DFT results

When a (11-20) slab of trigonal LiCaGaF₆ (P312, no. 149) (d_slab = 10.2 Å) is calculated with r2SCAN+D3(BJ)-ATM+SOC, the CBM depth below vacuum is 2.66 eV. We ran r2SCAN+rVV10 on Sb at the Si position in tetragonal ZrSiO₄ (zirconium orthosilicate) (I4₁/amd, no. 141) (1 out of 6) and found that its total spin moment per cell is 0.993 μ_B and its largest single-site spin moment (m_max) is 0.133 μ_B. We ran HSE on the (010) surface of La6PSb5 (C2/m) (20.3 Å film) (remark: doubtful: it includes the strain energy of another functional's geometry) and found that its surface energy is 0.97 J/m². When a (110) slab of tetragonal RuPt₃ (P4/mmm, no. 123) (d_slab = 7.7 Å) is calculated with GGA-PBEsol, the surface energy is 2.57 J/m².